{"compound": "tetragonal BeF2", "space_group": "P4_12_12", "method": "HSE06", "calculated band-gap energy [eV]": 10.92}
{"compound": "rhombohedral PdCaCl6", "space_group": "R-3", "method": "r2SCAN+rVV10", "calculated band-gap energy [eV]": 1.36}
{"compound": "monoclinic Ca3CN2Te2", "space_group": "C2/m", "method": "HSE06", "calculated band-gap energy [eV]": 2.21}
{"compound": "rhombohedral Ba2PH", "space_group": "R-3m", "method": "DD-r2SCANH with spin-orbit coupling", "calculated band-gap energy [eV]": 2.29}